DFT (r2SCAN) gives MgScZn3 in Cmcm a computed Eg of 0.00 eV.